First-principles data

At the DFT (PBEsol) level, Al₂Ga₂N₃P [Cm] shows a highest zone-center phonon frequency of the computed cell of 620.2 1/cm and a mixing energy relative to Ga₄N₃P and Al₄N₃P in the Cm structure of -30.40 meV/atom.
At the DFT (r2SCAN) level, InGa2Al3As4Bi2 [Cm] shows a highest zone-center phonon frequency of the computed cell of 351.8 1/cm.
At the DFT (r2SCAN) level, CdNa₂S₃SeSn [Cm] shows a highest zone-center phonon frequency of the computed cell of 339.5 1/cm.
According to hybrid DFT (HSE06), Ir₃Na₃SSe₅ [Cm] has a highest zone-center phonon frequency of the computed cell of 313.2 1/cm and a mixing energy relative to NaIrS₂ and NaIrSe₂ in the R3̄m structure of 6.175 meV/atom.
At the HSE06+D3 level, CaCdI₆Sr [P312] shows a highest zone-center phonon frequency of the computed cell of 175.5 1/cm and a mixing energy relative to Ca₂CdI₆ and Sr₂CdI₆ in the P3̄1m structure of 1.446 meV/atom.
According to DFT (r2SCAN), ordered Mg₀.₅Hg₀.₂₅Zn₀.₂₅Se [Pmm2] has a highest zone-center phonon frequency of the computed cell of 290.3 1/cm.
According to DFT (r2SCAN), FSZn [C2] has a highest zone-center phonon frequency of the computed cell of 524.3 1/cm.
According to DFT (PBEsol), O₁₂Se₃Te [P2] has a highest zone-center phonon frequency of the computed cell of 732.6 1/cm, a mixing energy relative to TeO₃ and SeO₃ in the Pnna structure of 8.471 meV/atom and a hole effective mass (harmonic mean over directions) of 2.158 m_0.
At the DFT (r2SCAN) level, F₂LaO₂Y [P4mm] shows a highest zone-center phonon frequency of the computed cell of 580.5 1/cm.
At the hybrid DFT (HSE06) level, Mn₂Pb [P6₃/mmc] (remark: doubtful) shows a highest zone-center phonon frequency of the computed cell of 152.5 1/cm.
According to rVV10, Bi₂SeTe₂ [Cm] has a highest zone-center phonon frequency of the computed cell of 144.3 1/cm and a mixing energy relative to Bi₂Te₃ and Bi₂Se₃ in the R3̄m structure of 10.85 meV/atom.
At the PET-OMat-S (machine-learned potential) level, LaRu2Ge2N [Fmmm] shows a highest zone-center phonon frequency of the computed cell of 771.7 1/cm.
At the DFT (r2SCAN) level, cadmium thioaluminate [I4/m] shows a highest zone-center phonon frequency of the computed cell of 496.2 1/cm.
At the DFT (r2SCAN) level, BeSeTeZn [P1] shows a highest zone-center phonon frequency of the computed cell of 474.8 1/cm and a mixing energy relative to BeZnTe₂ and BeZnSe₂ in the R3m structure of 39.74 meV/atom.
At the hybrid DFT (HSE06) level, ordered ZnS₀.₂₅Se₀.₂₅Te₀.₅ [I4̄2m] shows a highest zone-center phonon frequency of the computed cell of 271.9 1/cm.
At the hybrid DFT (HSE06) level, Nb2MoO8 [Cm] shows a highest zone-center phonon frequency of the computed cell of 983.3 1/cm.
According to hybrid DFT (HSE06), ordered LiTlS₀.₅Se₁.₅ [C2] has a highest zone-center phonon frequency of the computed cell of 357.2 1/cm.
According to DFT (PBEsol), ordered Zn₀.₅Cd₀.₅AlGaO₄ [C2/m] has a highest zone-center phonon frequency of the computed cell of 703.2 1/cm and a mixing energy relative to ZnCdGa₄O₈ and ZnCdAl₄O₈ in the C2/m structure of 19.37 meV/atom.
At the DFT (r2SCAN) level, TaNb3N4 [Cm] shows a highest zone-center phonon frequency of the computed cell of 604.5 1/cm.
At the MACE-MPA-0 (machine-learned potential) level, MgPbSn4Se5S [Pm] shows a highest zone-center phonon frequency of the computed cell of 223.0 1/cm.
At the PET-OMAD-S (machine-learned potential) level, In₂LaSc₄Te₄Y [I4mm] shows a highest zone-center phonon frequency of the computed cell of 266.3 1/cm.
At the DFT (PBEsol) level, tetragonal WO3 [P4/ncc] (+2% biaxial strain in the (001) plane) shows a highest zone-center phonon frequency of the computed cell of 1052 1/cm, an E_strain of 4.039 meV/atom and an average in-plane normal stress (+ tensile, − compressive) of 3.436 GPa.
According to rVV10, Cl₂SSc₂Se [Pmm2] has a highest zone-center phonon frequency of the computed cell of 320.7 1/cm and a mixing energy relative to ScSCl and ScSeCl in the Pmmn structure of 10.11 meV/atom.
At the Stillinger-Weber (force field) level, ordered Cd₀.₂₅Zn₀.₇₅Te [Pmm2] shows a highest zone-center phonon frequency of the computed cell of 274.1 1/cm.